Calculated properties

Compound  Symmetry  Functional  Remark  Result
trigonal BeS  No. 164  rev-vdW-DF2  -  orientationally averaged effective hole mass (harmonic average) 0.797 m₀
tetragonal La2N2Se2Zr  No. 139  RPA@r²SCAN  -  formation energy -1.91 eV per atom
hexagonal ordered Zr0.5Hf0.5Ga2  No. 191  HSE06  doubtful: it includes the strain energy of another functional's geometry  formation energy -0.47 eV per atom
orthorhombic PbPt10Sn  No. 47  LDA  -  density of states N(E) averaged over approximately EF ± 0.4 eV 0.858 states/eV per atom